Simulation summary

Ba$_{2}$InNbO$_{6}$ (#123)
functional: r2SCAN+rVV10
mean atomic volume: 14.3 A^3/atom